Calculated properties

r2SCAN meta-GGA run on BaPd2Sn (Pnma) finished: heat of formation = -0.7 eV atom⁻¹
r2SCAN meta-GGA run on ZnGa35N36 (P3m1) finished: heat of formation = -0.6 eV atom⁻¹
r2SCAN meta-GGA run on Y2ZrC2 (P-3m1) finished: heat of formation = -0.6 eV atom⁻¹
r2SCAN meta-GGA run on W2P (Pnma) finished: heat of formation = -0.2 eV atom⁻¹
r2SCAN meta-GGA run on BaSi2Se5 (I-42d) finished: heat of formation = -1.0 eV atom⁻¹
r²SCAN+rVV10 run on ZnGaAsTe (Pmn21) finished: heat of formation = -0.5 eV atom⁻¹
r²SCAN+rVV10 run on CoAlSi2Te6 (R3) finished: heat of formation = -0.2 eV atom⁻¹
r²SCAN+U+rVV10 run on Ca3Ni2O6 (R-3c) finished: heat of formation = -2.3 eV atom⁻¹
r2SCAN meta-GGA run on Ba3SrIn2Ta2O12 (Pn-3m) finished: heat of formation = -3.0 eV atom⁻¹
r2SCAN meta-GGA run on TaPtSi (Pnma) finished: heat of formation = -0.8 eV atom⁻¹
r2SCAN meta-GGA run on Li4Cd2P2Se (P-3m1) finished: heat of formation = -0.8 eV atom⁻¹
r2SCAN meta-GGA run on Sc2ZrTl2B4 (P-3m1) finished: heat of formation = -0.7 eV atom⁻¹
r2SCAN meta-GGA run on NiOsIr (Imm2) finished: heat of formation = 0.0 eV atom⁻¹
r2SCAN meta-GGA run on PaCuSi (P63/mmc) finished: heat of formation = -0.5 eV atom⁻¹
r2SCAN meta-GGA run on FeCoP (F-43m) finished: heat of formation = -0.3 eV atom⁻¹
r²SCAN+rVV10 run on LiMgMnIn12Ga2As16 (Fmm2) finished: heat of formation = -0.3 eV atom⁻¹
r²SCAN+rVV10 run on hexagonal Sb2Te finished: heat of formation = -0.1 eV atom⁻¹
r2SCAN meta-GGA run on Y2PbSnGe2 (Pmmn) finished: heat of formation = -0.6 eV atom⁻¹
r²SCAN+rVV10 run on Cu2TaNiTe4 (Fmm2) finished: heat of formation = -0.2 eV atom⁻¹
r2SCAN meta-GGA run on KPt6Si4 (P6/mmm) finished: heat of formation = -0.5 eV atom⁻¹
r²SCAN+rVV10 run on TlInGe4Se6S4 (I-4) finished: heat of formation = -0.4 eV atom⁻¹
r²SCAN+rVV10 run on Zr3B4Bi2 (P-3m1) finished: heat of formation = -0.8 eV atom⁻¹
DFT (PBEsol) run on GeNb2O6 (C2/c) finished: heat of formation = -2.4 eV atom⁻¹
r2SCAN meta-GGA run on FeCoGa2 (P4/mmm) finished: heat of formation = -0.1 eV atom⁻¹
r2SCAN meta-GGA run on CaTe (F-43m) finished: heat of formation = -1.6 eV atom⁻¹; vs experiment: CaTe (Fm-3m): formation enthalpy = -63 kcal/mol, or -1.37 eV/atom
r²SCAN+rVV10 run on Sc3SbS6 (P-3) finished: heat of formation = -1.7 eV atom⁻¹
HSE06 hybrid DFT run on Ca2VO4 (Pbam) finished: heat of formation = -2.9 eV atom⁻¹
r2SCAN meta-GGA run on LuThSi2 (C2/c) finished: heat of formation = -0.7 eV atom⁻¹
r2SCAN meta-GGA run on Li3Nb4O8 (P-3m1) finished: heat of formation = -2.6 eV atom⁻¹
r2SCAN meta-GGA run on Mg3Be12Sc2N12 (P-31m) finished: heat of formation = -1.3 eV atom⁻¹
rev-vdW-DF2 run on lead(II) selenide (PbSe) (Cmcm) finished: heat of formation = -0.5 eV atom⁻¹; vs experiment: PbSe (cubic, Fm-3m): formation enthalpy = -103 kJ/mol
r2SCAN meta-GGA run on Pd2Pt3Al2 (Ibam) finished: heat of formation = -0.8 eV atom⁻¹